Calculated properties

Compound	Symmetry	Case	Theory	Remark	Result
RhSb3Se3S5	Cm	-	r2SCAN+rVV10	-	volume 23.2 Å³ per atom
Ca4Ti3O10	I4/mmm	-	hybrid DFT (HSE06)	-	calculated smallest direct gap 3.859 eV
ZrAgGe	P4/nmm	on the lattice of ZrCuGe	DFT (r2SCAN)	-	mean distance to the nearest neighbour 2.597 Å; mean distance from the Ag site to its 12 nearest neighbours 2.776 Å
TiPt2Al5	I4/mmm	+1.2% uniaxial strain along [100]	EAM (force field)	-	volume 15.9 Å³ per atom
Zn4Hg3Se3Te4	R3m	+2% biaxial strain in the (0001) plane	Stillinger-Weber (force field)	-	energy relative to the unstrained cell 5.316 meV/atom; mean in-plane stress, positive in tension 1.524 GPa
TaPd2Au	R-3m	-	DFT (PBEsol)	without LO-TO splitting	highest zone-center phonon 210 cm⁻¹
Mo5Cu2	C2/m	-	DFT (PBEsol)	-	formation energy 0.31 eV per atom
C2H10N2OSe3W	P21/c	-	rVV10	-	volume 12.4 Å³ per atom